Computed values

Pb2TiO(SeO3)2ClF (P21); HSE; calculated direct band gap 3.82 eV; calculated band gap with SOC 3.73 eV; calculated direct band gap with SOC 3.82 eV [observed: band gap 3.34 eV (monoclinic)]
Li2HfTiPt2Ga2 (P-4m2, no. 115); HSE; calculated band-gap energy 1.73 eV
YHf2P3 (P-3m1, no. 164); r²SCAN (remark: metallic, and in good metals electrons carry most of the heat); ratio of bulk modulus to shear modulus 1.61; longitudinal elastic wave velocity (vl) 5.52 km s⁻¹; speed of sound (transverse waves) 3.22 km s⁻¹; mean sound speed 3.57 km s⁻¹; θ_Debye 397 K; κ_min 0.93 W/mK
AuCl3 (P21/c); r2SCAN+rVV10; mean atoms-in-molecules (AIM) charge on Au 0.85 e; mean atoms-in-molecules (AIM) charge on Cl -0.28 e